Calculated properties

[r²SCAN with half a core hole] amorphous InGaZnO4, O atom (neighbours Zn at 1.87 Å (which has 4 O), Zn at 1.97 Å (5 O), In at 2.04 Å (6 O)), defect-free, quenched sample 7, 1 eV broadening, energy scale calibrated to ZnO's measured peak (remark: not checked against measurements; a learned potential made the glass): maximum cross-section σ_max of the 1st of 4 O K-edge absorption peaks = 0.73 Mb, O K-edge XAS intensity at the top of peak 2 of 4 (as a cross section) = 0.94 Mb, O K-edge XANES intensity at the top of peak 3 of 4 (as a cross section) = 1.05 Mb, peak absorption cross section σ_peak at the oxygen K edge (4th peak out of 4) = 0.55 Mb